Simulation summary

uzonite (As4S5); r2SCAN+rVV10; lattice energy U_L: 143.7 kJ/mol; non-dispersion-corrected lattice energy: 56.9 kJ/mol
C3N3F3 (space group C2/c); r2SCAN+D4; lattice energy U_L: 46.5 kJ/mol